First-principles data

LiBa2AuO4 (space group P4/mmm) was studied in DFT-r2SCAN, where its theoretical density equals 7.04 g/cc, its decomposition energy ΔE_d (compound minus competing phases) equals 12 meV per atom and its cohesive energy equals 4.55 eV per atom.

orthorhombic YC2H (space group Cmcm, #63) was studied in DFT-r2SCAN, where its theoretical density equals 4.68 g/cc, its cohesive energy equals 5.55 eV per atom and its electronic DOS g(E_F) equals 0.057 per eV per atom.

Na2BaAg2Se3 (space group P4mm) was studied in r²SCAN+rVV10, where its theoretical density equals 5.33 g/cc and its cohesive energy equals 3.41 eV per atom.

Sc3Ir3SnP2 (space group P-62m) was studied in DFT-r2SCAN, where its theoretical density equals 10.03 g/cc, its decomposition energy ΔE_d (compound minus competing phases) equals 10 meV per atom, its cohesive energy equals 5.99 eV per atom and its electronic DOS g(E_F) equals 0.33 per eV per atom.

Within r²SCAN+rVV10, chalcopyrite BeCN2 (space group I-42d, #122) is found to have a theoretical density of 3.35 g/cc and a cohesive energy of 5.83 eV per atom.

rhombohedral Sr3SnS4 (space group R3m, #160) was studied in DFT-r2SCAN, where its theoretical density equals 3.85 g/cc, its decomposition energy ΔE_d (compound minus competing phases) equals 3 meV per atom and its cohesive energy equals 4.53 eV per atom.

Within DFT-r2SCAN, trigonal Sc2WO6 (space group P-31m, #162) is found to have a theoretical density of 6.05 g/cc, a decomposition energy ΔE_d (compound minus competing phases) of 112 meV per atom and a cohesive energy of 6.77 eV per atom.

tetragonal NaLiBeI4 (space group I-4, #82) was studied in r²SCAN+rVV10, where its theoretical density equals 3.83 g/cc and its cohesive energy equals 2.83 eV per atom.

Within DFT-r2SCAN, LuB4 (space group P4/mbm) is found to have a theoretical density of 7.43 g/cc, a decomposition energy ΔE_d (compound minus competing phases) of -94 meV per atom, a cohesive energy of 6.42 eV per atom and an electronic DOS g(E_F) of 0.09 per eV per atom. When it is measured, the density is 7.52 g/cm³ (tetragonal).

Within DFT-r2SCAN, NaSbTe2 (space group Fd-3m) is found to have a theoretical density of 5.26 g/cc, a decomposition energy ΔE_d (compound minus competing phases) of 8 meV per atom and a cohesive energy of 2.57 eV per atom. Experiment gives NaSbTe2 (cubic, Fm-3m) a density of 5.24 g/cm³ (calculated from lattice parameters; quenched, metastable).

trigonal Bi2Te (space group P-3m1, #164) was studied in DFT (LDA), where its theoretical density equals 9.14 g/cc and its electronic DOS g(E_F) equals 0.05 per eV per atom.

cubic La4Ge3 (space group I-43d, #220) was studied in DFT-HSE06, where its theoretical density equals 6.20 g/cc and its decomposition energy ΔE_d (compound minus competing phases) equals -45 meV per atom.